LC-ωPBE-D3(BJ)/SMD//B3LYP-D4 gives the aqueous-phase oxidation of GeH(SiH$_3$)(OH)-SiH$_3$ (a cluster representing SiGe) at the Ge-Si bond by the ClO⁻ ion (3 further explicit waters, etchant at 1 mol/L, multistep oxidation) (remark: this method missed its lab check) a Gibbs energy of the reactant complex relative to the separated reactants (25 °C) of 22.9 kJ/mol, a Gibbs energy of the first transition state relative to the separated reactants (Si-O forms, 25 °C) of 46.2 kJ/mol, a Gibbs energy of the intermediate relative to the separated reactants (with the bond whole, 25 °C) of 44.0 kJ/mol, a Gibbs energy of the second transition state relative to the separated reactants (Ge-O forms, Ge-Si breaks and O-Cl breaks, 25 °C) of 66.3 kJ/mol and a Gibbs energy of the product complex relative to the separated reactants (25 °C) of -400.8 kJ/mol.

r²SCAN+rVV10 gives the reaction Si-N + H2 → Si-H + H-N of one molecule with one Si-N bond in glassy Si$_4$O$_5$N$_2$ (at one 1.84 Å bond picked for a low transition state and for a low product, with the attacked Si bonded to 3 O and 1 N, and the leaving N to 3 Si at angles of 110° and 142° to the bond, in the product) (remark: a learned potential made the glass) a distance from the attacked Si to the leaving N of 3.63 Å, a distance from the attacked Si to the molecule's attacking H of 1.45 Å, a distance from the molecule's attacking H to the transferred H of 1.81 Å and a distance from the leaving N to the transferred H of 1.01 Å.

TASK on r²SCAN geometries predicts that MgZnO$_2$ (space group 26, Pmc2₁) with an Ga concentration of 6.6×10²⁰ cm⁻³ on Mg sites (3.12% of them) (ordered alloy, periodic array of neutral dopants, at the undoped r2SCAN lattice, no spin-orbit coupling) (remark: not checked against measurements) has a Fermi level above the conduction band edge (undoped host with as many electrons in rigid bands) of 0.687 eV and a density of states at the Fermi level (undoped host with as many electrons in rigid bands) of 1.6e+21 per eV per cm³.

DD-PBE0 on HSE06 geometries gives the complex formed by substitutional silicon and substitutional nitrogen (SiGe–NGe) in germanium-I (at the measured lattice, charge 0, spin 1/2, about Cs symmetry, nucleus: Ge with 3 Ge at 2.44 to 2.45 Å, with the most spin) a net spin on the atom (in its Voronoi cell) of 0.401 electrons.

PBEsol predicts that the band of the O-H stretch of hydrogen-bonded OH bonded to Si (one mode per cell) at the reacting site before the step O-Ru(C5H5)* + H2O + H2O → O-Ru(OH)* + CpH + H2O (earlier: RuCp2 binds at O-H and loses Cp as CpH) on α-cristobalite SiO2(101) with 4.9 single silanols per nm² (1.6 nm² cell) (remark: such values missed their lab check in r2SCAN+rVV10) has a harmonic wavenumber of 3278 cm-1.

HSE06//r²SCAN+rVV10 predicts that the removal of one surface atom as SiF4(g) on Si(111) with a full top-site F termination (one F per top Si atom) after adsorbing 5.2 F per nm² (1.15 nm² cell) (remark: not checked against measurements; a rebuilt layer, which a real surface needn't reach; an upper bound) has a removal energy (at the easiest site found, with any ligands taken from the surface) of 1.41 eV.

rev-vdW-DF2 predicts that adsorbed CoH(PF$_3$)$_4$ splitting into adsorbed CoH(PF$_3$)$_3$ and adsorbed PF$_3$ on the Si-terminated (111) facet of CoSi$_2$, precovered with 4.0 CH$_3$ nm⁻² (1.49 nm² cell) (remark: this method missed its lab check on clean surfaces' barriers; the barrier may be too high, as the path starts above the reactants' lowest state; the layer rearranges into a higher form than its reference, and a lower one may exist) has an activation barrier from the adsorbed reactant of 1.88 eV, an energy of the transition state relative to the gas-phase reactant of 1.40 eV and an energy of the transition state less that on the clean surface, both relative to the gas of 0.31 eV.

ωB97M-V/SMD//B3LYP-D4 with no outer waters gives [Ge(H$_3$SiO$_4$)$_2$(OH)$_4$]2- in aqueous media (octahedral, singlet, ligand bound by 2 O, protonated at O ×6; ligand, in any protonation state: silicate) a HOMO energy of -9.971 eV, a LUMO energy (may be a diffuse state) of 0.638 eV, a continuum solvation energy of -795.4 kJ/mol and a dipole moment (about the center of mass) of 5.52 D.